Computed values

Crystal & Symmetry & Case & Theory & Remark & Result \\
\hline
hafnium zirconium oxide (HfZrO$_4$) & Pc, monoclinic & complex of H in an interstitial position and a vacant O site ($\mathrm{H_{i}}$–$\mathrm{Va_{O}}$), polar orthorhombic phase, Hf and Zr in alternate (001) planes, charge -1, at a 4-fold site of O, C1 symmetry, local vibrational mode: the 2nd highest of 2 & r2SCAN & - & change in harmonic wavenumber upon deuteration at the defect's H site -311.1 cm⁻¹; harmonic isotopic frequency ratio ω_H/ω$_D$ (D substituted for the H atom of the defect) 1.380 \\
Lu-doped monoclinic Hf$_{0.5}$Zr$_{0.5}$O$_2$ (P21/c) with Lu on 6.25% of cation sites and charge-compensating vacancies on 1.56% of O sites & - & epitaxially strained to the (111) plane of the polar phase at +2% biaxial strain, in its own lowest-energy orientation, single Hf$_{15}$Zr$_{15}$Lu$_2$O$_{63}$ SQS & r2SCAN & not checked against measurements & mean static dielectric constant at fixed strain 19.7; static permittivity normal to the film at fixed strain, with its long axis at about 55° to the film's normal, its twofold axis at about 55° to the film's normal and the normal within its obtuse angle 20.1; mean optical dielectric constant 4.77; smallest eigenvalue of the static ε$_r$ tensor at zero strain change 16.6; intermediate principal static dielectric constant (strain-clamped) 20.7; highest principal static relative permittivity at constant strain 21.7 \\
OH-terminated amorphous SiO$_2$ (4.1 OH nm⁻²) & - & O atom (in a molecule with no bond to the surface; bonded to C and Hf; accepting an H bond from O) of intact adsorbed Hf(MeCp)2Me(OMe), coverage 0.69 × 10¹⁴ cm⁻² & r2SCAN ΔSCF on r2SCAN+rVV10 geometries & its lab check passed, but had no case like this; one small patch, and a learned potential made the glass; the surface is metastable, as it has a lower form & E$_B$(O 1s) (adsorbate-free surface E$_{vac}$ = 0, calibrated to one experimental line) 537.09 eV; binding energy offset of the oxygen 1s photoemission peak from the substrate's own peak -1.11 eV; initial-state contribution to the O 1s core-level shift relative to the substrate peak -0.47 eV; relaxation contribution to the O 1s chemical shift with respect to the substrate peak -0.64 eV \\
SiClI(ads) on NiSi$_2$(111) with Si termination & - & - & r2SCAN+rVV10//rev-vdW-DF2 & the same calculation in rev-vdW-DF2 missed its lab check; some starts fell apart, so it may be short-lived & energy of formation from HCl(g), SiH$_4$(g), HI(g) and H$_2$(g) -2.01 eV \\
wet-etch step in which HF$_2$⁻(aq) cleaves the Si-Si bond of SiH$_3$-SiH$_3$ (cluster model of Si) & - & with 3 extra explicit water molecules and 1 M etchant, via an associative route & DLPNO-CCSD(T)/CBS//B3LYP-D4 plus ωB97M-V/SMD solvation & this method missed its lab check & free energy of the pre-reaction complex with respect to the isolated reactants at 25 °C 29.5 kJ mol⁻¹; Gibbs free energy of the first transition state (Si-F bond formation and 2 H transfers) relative to the separated reactants at 25 °C 79.3 kJ mol⁻¹; Gibbs energy change from the separated reactants to the first intermediate (adduct) at 25 °C 69.3 kJ mol⁻¹; Gibbs free energy change at 25 °C from the separated reactants to the second intermediate, with the bond broken and a new group bonded to the central atom 99.9 kJ mol⁻¹; Gibbs free energy of intermediate 3 (bond cleaved, new group on the central atom) relative to the separated reactants at 25 °C 102.7 kJ mol⁻¹; relative free energy of the product complex (PC) at 25 °C, with the sum of the isolated reactants set to zero -74.8 kJ mol⁻¹ \\
vacancy-compensated Y-doped Pca2₁ ZrO$_2$, Y on 6.25% of cation sites and vacancies on 1.56% of O sites & - & (001) film, +2% biaxial strain, Zr$_{30}$Y$_2$O$_{63}$ SQS cell, homogeneous polarization switching with polar and spacer layers interchanged & LDA & not checked against measurements & energy difference between the reversed and initial states at fixed dopant positions 11.3 meV per formula unit; P$_s$ along c (ΔP/2) 45.0 μC/cm2 \\
pristine MgO(100) & - & - & PBEsol ΔSCF on r2SCAN+rVV10 geometries & its calibration, in a metal, may not carry over & bulk-like Mg 2p3/2 binding energy at about 2 Å depth (vacuum-level reference, calibrated using one measured line) 53.01 eV \\
CCN adsorbed on Si-terminated MnP-type RhSi(011) (axes b < a < c) & - & - & r2SCAN+rVV10//rev-vdW-DF2 & the same calculation in rev-vdW-DF2 missed its lab check & formation energy relative to CH$_4$(g), NH$_3$(g) and H$_2$(g) 5.26 eV \\
gaseous In(dmap) & - & dmap: 1-dimethylamino-2-propoxo & PBE0-D3(BJ) & - & electric dipole moment 3.76 D; energy of the highest-lying occupied molecular orbital -5.85 eV; calculated HOMO-LUMO energy gap 4.89 eV; zero point energy 449.7 kJ mol⁻¹; standard absolute molar entropy, 298 K 422 J/(mol K); harmonic wavenumber of the strongest infrared band 2991 cm⁻¹ \\
tantalum nickel germanide (TaNiGe) & Pnma, orthorhombic & at the r2SCAN equilibrium geometry, lattice constants ordered b < a < c & r2SCAN with spin–orbit coupling + Boltzmann transport with a constant mean free path & the same calculation in r2SCAN missed its lab check; a component's sign depends on the scattering that is assumed & initial slope dρ_H/dB of the ordinary Hall resistivity for B ∥ a at 295 K (negative if electron-like) 4.13 ×10⁻¹⁰ m³/C; ordinary low-field Hall coefficient R$_H$ for B ∥ b at 295 K (negative for electrons) 2.97 ×10⁻¹⁰ m³/C; ordinary part of the weak-field Hall coefficient at 295 K for H//c (R$_H$ < 0 if electron-like) 0.223 ×10⁻¹⁰ m³/C; ordinary R$_H$ at 295 K (low-field limit, directional average, negative if electron-like) 2.44 ×10⁻¹⁰ m³/C \\
Si(111):F with one F per top Si & - & etch step (*Si)3SiF + H2O(g) + H2O(g) → (*Si)3Si(OH) + HF(g) + H2O(g) (H2O replacing F, with a second H2O as the proton's relay), 1.15 nm² slab cell & transition-state theory on rev-vdW-DF2//r2SCAN+rVV10 & r2SCAN+rVV10 missed its lab check on barriers; the products lie above the transition state & log10 of the rate constant (s⁻¹) from the adsorbed state at 25 °C 8.5; log10 of the rate constant (s⁻¹) from the adsorbed state at 250 °C 10.4; log10 of the rate constant (s⁻¹) from the adsorbed state at 600 °C 11.4 \\
single Rh adatom at an A-type step on Rh(111) & - & - & RPBE & the same calculation in r2SCAN+rVV10 missed its lab check on metal adatoms & atomic adsorption energy at the ascending step edge, relative to the free atom (negative if bound) -4.701 eV \\
InGaZnO$_4$ in a low-density amorphous state at 5.24 g/cm³ & - & O atom (bonded to 2 Ga and 1 Zn; 3.71 Å from the defect) at interstitial H (charge -1; as a hydroxyl; nearest metals Ga at 2.5 Å, In at 2.8 Å, Zn at 3.1 Å, Ga at 3.2 Å and Zn at 5.4 Å) & r2SCAN & not checked against measurements; a learned potential made the glass; it may ionize in a larger cell; metals trap two of the electrons, and in HSE06 such forms are almost never as stable as charge +1; includes a lasting rearrangement of the glass; without the cell's charged background, about 0.2 eV higher per unit of positive charge; with the core hole its sign may differ & O 1s BE shift (initial state only) vs. mean O BE of the defect-free film 0.47 eV; change in the atom's initial-state O 1s binding energy on introducing the defect 0.40 eV \\
dissociative (e,2e) reaction of gas-phase SeOBr leading to neutral SeBr and the O⁺ ion & - & - & CCSD(T)//ωB97X-D3(BJ) & not checked against measurements & thermochemical threshold at 0 K 17.32 eV \\
a-In-Ga-Zn-O (In:Ga:Zn = 3:1:1) containing an O_i defect & - & site where the defect of charge 0 relaxes into a peroxide species, one O with Zn and Ga neighbors at 1.97 and 2.04 Å, its partner with In neighbors at 2.09 and 2.19 Å & DD-PBE0 & a learned potential made the glass; not checked against measurements, and a related check on crystals missed; a single hole may be bound too weakly; one site in one model & effective U parameter (correlation energy) -1.51 eV \\
gas-phase DEA channel Rh(SiH$_3$)(CO)$_4$ + e⁻ → Rh(CO)$_4$⁻ + SiH$_3$ & - & - & r2SCAN-D4//ωB97X-D3(BJ) & not checked against measurements & thermochemical threshold at 0 K -0.37 eV \\
N_O in amorphous Ga-Zn oxide (Ga:Zn = 1:5) & - & Fermi level at the conduction band edge, reference states ½N$_2$ and ½O$_2$, oxygen site with original nearest neighbors Ga (1.82 Å) and Zn (1.96, 2.02, 2.38 Å) & HSE06 (relaxed in HSE06) & a learned potential made the glass; not checked against measurements, and a related check on crystals missed; one site in one model & energy of formation for charge state +1 5.75 eV; energy of formation for charge state 0 4.43 eV; energy of formation for charge state -1 3.38 eV \\
regular Si-Si bond near the interface of SiO2 on relaxed Si0.25Ge0.75(001) & - & 0.7 Å into the Si0.25Ge0.75 from interface 2, total charge 0, reaction: Si-Si + H2 → Si-H + H-Si & HISS & one path at one site in one model; not checked against measurements & E$_{FS}$ − E$_{IS}$ -0.39 eV \\
oxidation of the In–As bond in InAs (modeled as the cluster In(OH)$_2$(H$_2$O)-AsH$_2$) by H$_2$O$_2$ together with H$_3$O⁺ in water & - & microsolvated by 3 additional waters, 1 M etchant with its components preassociated, oxidation via a stepwise route & ωB97M-V/SMD//B3LYP-D4 & this method missed its lab check; probably too high, as this functional overestimates saddles with a long O-O bond; includes the metal's uptake of water; the metal may hold too few waters & electronic energy of the first transition state relative to the separated reactants (As-O forms, O-O breaks and 2 H transfers) 14.9 kJ/mol \\
the gas-phase reaction Ir(MeCp)(chd) + NH3 → Ir(NH2)(chd) + MeCpH & - & chd: 1,3-cyclohexadiene & ωB97M(2)//PBE0-D3(BJ) & not checked against measurements; the saddle lies below the separated products; the barrier from the reactants' complex may be much higher & ΔH‡ (298 K), one step, relative to separated reactants 173.4 kJ mol⁻¹ \\
the Σ33 (225)[1-10] symmetric tilt grain boundary in fcc Ir & - & - & PBEsol & the same calculation in r2SCAN missed its lab check & GBE (grain boundary energy) 1.388 J/m^2 \\
amorphous Al2O3 with 7.2 OH per nm² & - & reaction MoCl5 → MoCl4* + Cl* at a full inhibitor layer of hexafluoroacetylacetone (enol) (bound by Hhfac + OH* → C5HO2F6* + H2O; 2.7 per nm²), 1.11 nm² cell & r2SCAN+rVV10 & not checked against measurements; a product has no bond to the surface, and might desorb; a surface atom is drawn up, over an unknown barrier; one patch of a glass that a learned potential made; other bonds change too; the slab has a lower form & reaction energy to the adsorbed products, relative to the separated reactants -0.29 eV \\
amorphous In-Ga-Zn-O (In:Ga:Zn = 1:3:6) & - & Ga atom (neighbours O at 1.85, 1.88, 1.92 and 2.02 Å; H at 1.85 Å; nearest metal Zn at 2.86 Å; 1.85 Å from the defect) at an O vacancy holding one H (charge 0; as H on metal; the missing O was bonded to 1 In, 1 Ga and 2 Zn; nearest metals Zn at 1.7 Å, Zn at 1.9 Å, Ga at 2.2 Å, In at 2.3 Å and Zn at 2.8 Å) & HSE06 on r2SCAN geometries & a learned potential made the glass; it may ionize in a larger cell; this form is never the stable one in HSE06 & s-channel spin population in the atom's projector augmented-wave sphere 0.012 electrons; n$_p$↑ − n$_p$↓ within the atomic PAW sphere 0.019 electrons; d spin density integrated over the atom's PAW sphere 0.005 electrons \\
nickel silicide (NiSi) & Pnma, orthorhombic & V_Ni–He complex, 6 Si and 4 Ni around the helium atom & r2SCAN & - & smallest ħω of the three localized He modes in a rigid host lattice 64 meV; second-lowest of the three local vibrational mode energies of He (host atoms fixed) 66 meV; highest of the three localised-mode energies of helium (frozen host) 83 meV \\